Calculated properties

Compound & Space group & Case & Method & Result \\
\hline
SrHg$_3$Ga & I4mm & uniaxial [100] strain of -0.75% & r2SCAN+SOC & calculated band gap 0.00 eV \\
vacancy-ordered double perovskite Rb$_2$TiCl$_6$ & - & - & PBEsol & highest phonon frequency at q = 0 for the cell used in the calculation 328.9 cm-1 \\